When Mo3Ge in P4/mmm, No. 123 is calculated with r2SCAN+SOC, the density of states within about 0.2 eV of the Fermi energy is 0.921 states/eV per atom and the mean Fermi speed is 4.139 10⁵ m/s.

When MgTaI4 in R-3m, No. 166 is calculated with PBEsol+SOC, the density of states within about 0.2 eV of the Fermi energy is 0.407 states/eV per atom.

We ran PBEsol on TiIr2Al in Fm-3m, No. 225 and found that its density of states within about 0.2 eV of the Fermi energy is 1.219 states/eV per atom and its mean Fermi speed is 2.116 10⁵ m/s.

We ran r2SCAN+D3(BJ)+SOC on Hf2PdAg3 in P4mm, No. 99 and found that its density of states within about 0.2 eV of the Fermi energy is 0.440 states/eV per atom.

When MgHf2Sn in P4/mmm, No. 123 is calculated with revTPSS, the density of states within about 0.2 eV of the Fermi energy is 0.781 states/eV per atom and the mean Fermi speed is 4.343 10⁵ m/s.

When Hf3Mn2In in Cmmm is calculated with PBEsol, the density of states within about 0.2 eV of the Fermi energy is 0.750 states/eV per atom, the Hill shear modulus is 60.08 GPa, the E_VRH is 159.1 GPa, the ν_VRH is 0.324, the longitudinal acoustic velocity (polycrystalline average) is 4.333 km s⁻¹ and the polycrystalline transverse sound velocity is 2.211 km s⁻¹.

When MgSc2Cd in P4/mmm, No. 123 is calculated with LAK, the density of states within about 0.2 eV of the Fermi energy is 1.004 states/eV per atom and the mean Fermi speed is 2.753 10⁵ m/s.

When MgHfCoGa in F-43m, No. 216 (cell parameters taken from MgHfRhGa) is calculated with vdW-DF2, the density of states within about 0.2 eV of the Fermi energy is 0.702 states/eV per atom, the mean Fermi speed is 3.144 10⁵ m/s, the spin polarization P close to the Fermi level is -42.96 % and the largest local magnetic moment (spin contribution) is 1.077 Bohr magnetons.

When LaCuAl2Ga in I4mm, No. 107 (+1.5% (001) biaxial strain) is calculated with PBEsol, the density of states within about 0.2 eV of the Fermi energy is 0.299 states/eV per atom, the E(ε) − E(0) is 3.186 meV per atom and the average in-plane normal stress (+ tensile, − compressive) is 1.881 GPa.

We ran PBEsol on Mg3ZnCd in Imm2, No. 44 (under 1 GPa pressure) and found that its density of states within about 0.2 eV of the Fermi energy is 0.302 states/eV per atom.

When TiCuAl6 in Cmmm is calculated with r²SCAN, the density of states within about 0.2 eV of the Fermi energy is 0.651 states/eV per atom.

When SrLa2Zn3 in P4/mmm is calculated with N12, the density of states within about 0.2 eV of the Fermi energy is 0.883 states/eV per atom.